Within r²SCAN molecular dynamics, the recoil ejection of SO2 from the surface of monolayer of MoS2, then modified (added O: 5.7 per nm²) (kick along the outward normal to the group SO2 as a whole, which has 2 S-O and 1 S-Mo bonds to the surface and whose S lies 1.18 Å below the highest atom, 1.40 nm² cell at 0 K, one trajectory after a recoil of 3.316 eV, the departing fragment being the kicked atoms with any ligands that hung on them, less any that have broken away) (remark: may be off, as the trajectory didn't conserve energy well) is found to have a kinetic energy of the departing fragment along the normal (at 18.86 fs) of 1.55 eV, a kinetic energy of the departing fragment along the normal (at 51.03 fs) of 0.67 eV, a kinetic energy of the departing fragment along the normal (at 102.03 fs) of 0.47 eV and a kinetic energy of the departing fragment along the normal (at 153.03 fs) of 0.04 eV. The recoil ejection of HfCl2 from the surface of hydroxylated monoclinic HfO2(-111), with 2.3 terminal OH and 2.3 bridging OH per nm², then modified (OH replaced by Cl: 3.1 per nm²) (kick along the outward normal to the group HfCl2 as a whole with ligands that it shared with its neighbours, which has 5 Hf-O and 3 Cl-Hf bonds to the surface and whose Hf lies 1.83 Å below the highest atom, 1.31 nm² cell at 0 K, one trajectory after a recoil of 18.42 eV, the departing fragment being the kicked atoms with any ligands that hung on them, less any that have broken away) was studied in r²SCAN molecular dynamics, where its kinetic energy of the departing fragment along the normal (at 14.8 fs) equals 16.09 eV, its kinetic energy of the departing fragment along the normal (at 29.8 fs) equals 12.55 eV, its kinetic energy of the departing fragment along the normal (at 46.3 fs) equals 9.61 eV, its kinetic energy of the departing fragment along the normal (at 65.8 fs) equals 7.30 eV, its kinetic energy of the departing fragment along the normal (at 88.3 fs) equals 5.09 eV and its kinetic energy of the departing fragment along the normal (at 116.8 fs) equals 3.27 eV. The recoil ejection of AlF from the surface of fluorinated α-Al2O3(0001), with 15.3 bridging F per nm², then modified (O replaced by 2 F: 0.7 per nm²) (outward-normal kick to AlF (3× Al-F surface bonds, Al at −1.63 Å relative to the highest atom), 1.37 nm² cell area, 0 K, one trajectory, 17.78 eV recoil, fragment comprising the kicked atoms and ligands that remained bound to them, less any that dissociated) was studied in r²SCAN molecular dynamics, where its kinetic energy of the departing fragment along the normal (at 77.67 fs) equals 1.26 eV and its kinetic energy of the departing fragment along the normal (at 104.21 fs) equals 0.37 eV. The recoil ejection of SiF(OH) from the surface of α-quartz SiO2(0001) (9.7 geminal Si–OH per nm²) modified with HF at 0.7 nm⁻² (outward-normal kick to SiF(OH) (2× Si-O surface bonds, Si at −3.17 Å relative to the highest atom), 1.44 nm² cell area, 0 K, one trajectory, 18.82 eV recoil, fragment comprising the kicked atoms and ligands that remained bound to them, less any that dissociated) was studied in r²SCAN molecular dynamics (remark: may be off, as the trajectory didn't conserve energy well), where its kinetic energy of the departing fragment along the normal (at 7.22 fs) equals 15.92 eV, its kinetic energy of the departing fragment along the normal (at 14.74 fs) equals 11.29 eV, its kinetic energy of the departing fragment along the normal (at 24.45 fs) equals 6.44 eV, its kinetic energy of the departing fragment along the normal (at 38.94 fs) equals 2.28 eV, its kinetic energy of the departing fragment along the normal (at 62.89 fs) equals 0.87 eV and its kinetic energy of the departing fragment along the normal (at 95.36 fs) equals 0.57 eV. Within r²SCAN molecular dynamics, the recoil ejection of Cl from the surface of H-terminated Si(110) (one H per surface Si) after addition of 4.8 HCl per nm² (kick along the outward normal to the Cl atom, which has 1 Cl-Si bond to the surface and is outermost, 1.25 nm² cell at 0 K, one trajectory after a recoil of 4.766 eV, the departing fragment being the kicked atoms with any ligands that hung on them, less any that have broken away) is found to have a kinetic energy of the departing fragment along the normal (at 10.27 fs) of 4.09 eV, a kinetic energy of the departing fragment along the normal (at 22.5 fs) of 2.78 eV, a kinetic energy of the departing fragment along the normal (at 37.9 fs) of 1.45 eV, a kinetic energy of the departing fragment along the normal (at 62.1 fs) of 0.20 eV, a kinetic energy of the departing fragment along the normal (at 106.1 fs) of 0.95 eV and a kinetic energy of the departing fragment along the normal (at 178.22 fs) of 0.50 eV. The recoil ejection of WH from the surface of (110) surface of tungsten, initially bare, with 3.5 hydrogen atoms added per square nanometer (recoil of 10.88 eV along the outward normal given to the entire WH group with the ligands it shares with neighbours, 10 W–W and 2 H–W bonds to the surface, W 1.06 Å beneath the top atom, cell area 0.85 nm², 0 K, one trajectory, leaving fragment counted as the kicked atoms and ligands that stayed on, excluding any that detached) was studied in r²SCAN molecular dynamics, where its kinetic energy of the departing fragment along the normal (at 174.62 fs) equals 0.91 eV, its kinetic energy of the departing fragment along the normal (at 234.34 fs) equals 0.54 eV and its kinetic energy of the departing fragment along the normal (at 305.45 fs) equals 0.35 eV. The recoil ejection of ZnF from the surface of amorphous InGaZnO4 with 2 F substituted for each O at 3.4 per nm², from the bare surface (kick along the outward normal to the group ZnF as a whole with ligands that it shared with its neighbours, which has 2 Zn-O, 2 Zn-F and 1 F-Ga bonds to the surface and whose Zn lies 1.20 Å below the highest atom, 1.16 nm² cell at 0 K, one trajectory after a recoil of 7.585 eV, the departing fragment being the kicked atoms with any ligands that hung on them, less any that have broken away) was studied in r²SCAN molecular dynamics (remark: may be off, as the trajectory didn't conserve energy well; a learned potential made the glass), where its kinetic energy of the departing fragment along the normal (at 14.04 fs) equals 6.07 eV, its kinetic energy of the departing fragment along the normal (at 28.33 fs) equals 4.42 eV, its kinetic energy of the departing fragment along the normal (at 44.14 fs) equals 3.36 eV, its kinetic energy of the departing fragment along the normal (at 64.76 fs) equals 2.32 eV, its kinetic energy of the departing fragment along the normal (at 88.76 fs) equals 1.82 eV and its kinetic energy of the departing fragment along the normal (at 115.76 fs) equals 1.04 eV.